compound & space group & system & theory & migration barrier for Be by vacancies along the easiest path, by HSE06 [eV] \\
\hline
Be₄ScC₂N & R3m & ion: Be, by: vacancy, directions: 1 & a search for hops corrected in HSE06 (with a learned potential, which alone relaxed some or all structures) & 0.76 \\